Simulation summary

HSE06 predicts that SrLaAgS2Se (space group Cmcm) has a formation energy of -1.78 eV/atom.